Simulation summary

monoclinic MgSr2B2O6(100) slab (C2/m), 11.8 Å film; r2SCAN; conduction band minimum below the vacuum level 0.7 eV
NbTaSe2S2I4, ultrathin sheet; PBE; conduction band minimum below the vacuum level 3.8 eV